Simulation summary

With PBEsol, we obtain for a (11-20)-oriented Sn2AuIrZr2 surface in R3m (4.5 Å film) an E_vac − E_CBM of 4.03 eV.

Calculations on a (11-20)-oriented Al3P2As surface in P3m1 (5.9 Å film) with PBE+D3(BJ) yield an E_vac − E_CBM of 5.14 eV.

Calculations on a (100)-oriented Cu3Ti-type SnCu3 surface (6.4 Å film) with PET-OMat-S (machine-learned potential) yield a specific surface energy of 0.96 J m⁻².

With PBE, we obtain for a neutral Ti vacancy in TiNbCo4 in F-43m (24-atom cell) a near-Fermi-level density of states (DOS, window half-width ≈ 0.4 eV) of 1.422 states/eV per atom, a degree of spin polarisation around E_F of -0.92 %, a net magnetic moment of the simulation cell (spin only) of 0.334 Bohr magnetons and a highest spin moment of any atom of 0.051 Bohr magnetons.